DFT results

cristobalite-like GeSe<sub>2</sub> (I-42d); r2SCAN+rVV10; bulk/shear modulus ratio: 1.64; longitudinal speed of sound: 2.97 km s⁻¹; transverse speed of sound: 1.72 km s⁻¹; Debye sound velocity v<sub>D</sub>: 1.91 km s⁻¹; θ<sub>D</sub>: 190 K; minimum phonon thermal conductivity: 0.40 W/m-K